Calculated properties

According to CCSD(T)//ωB97X-D3(BJ), the gas-phase abstraction Pt(CH3)2(CO)2 + Cl → Pt(CH2)(CH3)(CO)2 + HCl (remark: the same calculation in ωB97M-V missed its lab check on activation energies; the saddle lies below the separated products; its basis overbinds saddles with such heavy atoms, so the barrier is probably too low) has an activation enthalpy at 298 K (from separated reactants, doublet path) of -24.8 kJ/mol.